First-principles data

triclinic Li$_{7}$Mn$_{9}$Rh$_{7}$O$_{32}$ (P1); r2SCAN+U; ΔV/V$_{0}$ on Li insertion (V$_{0}$ = volume of the Li-free host): 0.0 %; V$_{avg}$ for 100% Li extraction: 4.59 V; average lithium binding energy: 4.59 eV; energy of the fully Li-extracted structure relative to competing phases: 164 meV/atom; max. strain at 100% Li removal: 0.2 %
LiV(PO4)F (P-1); r2SCAN+U; ΔV/V$_{0}$ on Li insertion (V$_{0}$ = volume of the Li-free host): 7.7 %; V$_{avg}$ for 100% Li extraction: 3.82 V; average lithium binding energy: 3.82 eV; energy of the fully Li-extracted structure relative to competing phases: -3 meV/atom; theoretical gravimetric energy density (Li-ion cathode): 596 Wh/kg
orthorhombic lithium manganate (Imma); r2SCAN+U; ΔV/V$_{0}$ on Li insertion (V$_{0}$ = volume of the Li-free host): 7.3 %; V$_{avg}$ for 100% Li extraction: 3.89 V; average lithium binding energy: 3.89 eV; energy of the fully Li-extracted structure relative to competing phases: 67 meV/atom